Simulation summary

| crystal | space group | system | experiment | method | remark | result |
|---|---|---|---|---|---|---|
| 3R beta-CuSCN | R3m | interstitial S | - | r2SCAN with HSE06 band edges | - | E(0/1-) - E_VBM 1.25 eV; E_CBM - E(0/1-) 2.17 eV; E(1-/2-) - E_VBM 2.12 eV; E_CBM - E(1-/2-) 1.30 eV |
| calcium lanthanum antimonide CaLaSb₄ | #65 | (111) slab, Sb termination above Sb and CaLa | - | r2SCAN+rVV10 | - | mean of the two principal surface stresses (tension positive) 0.3 N/m |
| orthorhombic Cu₃AsS₄ | - | native As interstitial, growth conditions giving the lowest defect formation energy | - | r2SCAN with HSE06 band edges | further charges may be stable | defect formation energy E^f for a mid-gap Fermi level 2.99 eV |
| alpha-PbO | - | migration of the Pb vacancy, ion charge: 2, path: the easiest | - | HSE06 on a learned potential's paths | - | diffusion energy barrier 1.09 eV |
| intermetallic Fe₂Pt₃(101) surface | #43 | FePt termination above FePt and Pt | - | r2SCAN meta-GGA | - | work function 4.96 eV |
| HfO2 | Pca21 | La on Hf's site next to a vacancy of O | - | r2SCAN meta-GGA | - | metastable E(1-/2-) - E_VBM 4.56 eV; metastable E(2-/3-) - E_VBM 4.56 eV |
| wurtzite-stannite Cu₂MnSiSe₄(010) surface | - | 2 Se termination above 2 Cu, from the bulk band edges | - | HSE06 hybrid DFT | - | electron affinity (EA) 3.52 eV |
| melilite-type Pr₂Be₂GeO₇(201) surface | - | half a layer of O termination above half a layer of O and O | - | r2SCAN meta-GGA | - | surface energy σ 1.24 J/m2 |
| Ba₂CaB₆O₁₂(101̄10) surface | #167 | O termination above O and O | - | r2SCAN meta-GGA | - | surface relaxation Δz of the outer O atoms (relative to the slab center, outward positive) -0.39 Å |
| Ga₄GeSb₂Te | #121 | H at an interstitial site, growth conditions giving the lowest defect formation energy | - | r2SCAN+rVV10 with HSE06 band edges | - | formation energy at the VBM for charge state +1 1.26 eV; formation energy at the VBM for charge state -1 2.06 eV |
| Ba₅Se₄S(001) surface | #71 | half a layer of BaSe termination above BaSe, BaSe and BaS, from the bulk band edges | - | r2SCAN+rVV10 | - | E_vac − E_VBM 4.66 eV |
| Mg₂Cd₂TeSe₃ | #5 | - | - | r2SCAN+rVV10 with HSE06 band edges | - | p-type Fermi-level pinning energy relative to the valence band maximum 0.14 eV; n-type doping limit (E_CBM − E_F) -0.30 eV |
| ZrGe0.75Si0.25O4 | I41/a | random alloy | - | r2SCAN meta-GGA | - | ΔE_f -2.94 eV/atom |
| Sr(N₃)₂(010) surface | #70 | 2 N termination above SrN₂, from the bulk band edges | - | r2SCAN meta-GGA | - | E_vac − E_VBM 6.19 eV |
| yttrium sulfide Y₂S₃ | #62 | substitutional N impurity at the S site, Wyck. 4c, x/a = 0.12, y/b = 0.25, z/c = 0.94 | - | r2SCAN with HSE06 band edges | - | E(1+/1-) - E_VBM 0.93 eV; E_CBM - E(1+/1-) 0.52 eV |
| nickel fluoride NiF₃ | #148 | (0001) slab, half a layer of Ni termination above 3 F, from the bulk band edges | - | r2SCAN+U | The electron affinity lies outside the usual range, so it may be wrong | electron affinity (EA) 9.30 eV |
| Mn3Pd7 | C2/m | (001) surface, ending in Pd over Pd and Pd | - | r2SCAN meta-GGA | - | work function 4.59 eV |
| calcium phosphide CaP | #189 | (112̄0) slab, 2 Ca termination above Ca and 6 P, from the bulk band edges | - | r2SCAN meta-GGA | The ionisation energy lies outside the usual range, so it may be wrong | electron affinity (EA) 1.47 eV |
| Ca₂B₆O₁₁ | #14 | H at an interstitial site | - | r2SCAN with HSE06 band edges | - | E(1+/1-) - E_VBM 3.79 eV; E_CBM - E(1+/1-) 3.73 eV |
| bismuth zinc vanadium oxide BiZn₂VO₆ | #2 | - | - | r2SCAN meta-GGA | - | distance between the nearest vanadium and oxygen atoms 1.68 Å; distance between the nearest zinc and oxygen atoms 1.92 Å; distance between the nearest bismuth and oxygen atoms 2.11 Å |
| B1 LiH | - | substitutional Cu impurity at the Li site, growth conditions giving the lowest defect formation energy | - | r2SCAN with HSE06 band edges | - | formation energy at the VBM for charge state +4 -0.74 eV; formation energy at the VBM for charge state +3 -1.10 eV; formation energy at the VBM for charge state +2 -1.06 eV; formation energy at the VBM for charge state +1 -0.22 eV; formation energy at the VBM for charge state 0 1.35 eV |
| barium silicide Ba₂Si | #62 | vacancy on the Si sublattice | - | HSE06 hybrid DFT | further charges may be stable | E(2+/1+) - E_VBM 0.29 eV; E_CBM - E(2+/1+) 0.01 eV; E(1+/0) - E_VBM 0.30 eV; E_CBM - E(1+/0) 0.00 eV |
| monoclinic ZrO₂ | #14 | vacancy–Ge complex (V_O–Ge_Zr) | - | HSE06 hybrid DFT | - | association energy (Fermi level at the host's own trapped hole's level, energy cost of separating the pair) 0.41 eV; association energy (Fermi level in the middle of the gap, energy cost of separating the pair) 0.82 eV; association energy (Fermi level at the conduction band minimum, energy cost of separating the pair) 0.82 eV; association energy (neutral defects, energy cost of separating the pair) 2.39 eV |
| tungsten oxide WO₃ | #113 | substitutional Ni impurity at the W site | - | r2SCAN with HSE06 band edges | further charges may be stable; The perfect crystal gains by a distortion that a defect or a carrier set off in another calculation, so it is probably unstable at 0 K, and these numbers are for the undistorted form | unpaired-spin count for q = -2 4; unpaired-spin count for q = -3 1; unpaired-spin count for q = -4 2 |
| Ca0.6Sr0.4Ni4O8 | R-3m | random alloy | - | r2SCAN+U | - | ΔE_mix 3.2 meV per atom; regular solution parameter Ω 0.173 eV per shared site; net spin moment m_s 0.00 μB per atom; density 4.39 g cm⁻³; V/V_Vegard − 1 0.1 % |
| CaCO₃(001) surface | #2 | O termination above O and CaC | CaCO3 (R-3c): surface energy 0.23 J/m² (single crystal, solid-vapour) | r2SCAN meta-GGA | - | surface energy σ 0.42 J/m2 |
| D022 VNi3 | I4/mmm | neutral Ni vacancy, site 2b at 0 0 0.5, Ni-rich | - | r2SCAN meta-GGA | - | defect formation energy without geometry optimisation 1.74 eV; ΔM_net 0.0 μB |
| SbTeSe(001) surface | #12 | half a layer of Sb termination above Se | - | r2SCAN+rVV10 | - | work function 5.18 eV |
| BaIn2P2 | P63/mmc | (0001) surface, ending in In over P, from the bulk band edges | - | r2SCAN+rVV10 | - | electron affinity (EA) 3.90 eV |
| titanium tin carbide Ti₃SnC | #63 | (021) slab, Ti termination above Sn | - | r2SCAN meta-GGA | - | work function 4.31 eV |
| KSnPS₄ | #14 | substitutional N impurity at the S site, Wyckoff site 4e at 0.13, 0.08, 0.93, growth conditions giving the lowest defect formation energy | - | r2SCAN with HSE06 band edges | - | formation energy at the VBM for charge state +1 1.62 eV; formation energy at the VBM for charge state 0 1.93 eV; formation energy at the VBM for charge state -1 2.77 eV |
| barium tin oxide Ba₄Sn₃O₁₀ | #139 | substitutional Cl impurity at the O site, Wyck. 4e, frac. coords [0, 0, 0.21] | - | HSE06 hybrid DFT | - | E(1+/0) - E_VBM 3.11 eV; E_CBM - E(1+/0) 0.01 eV |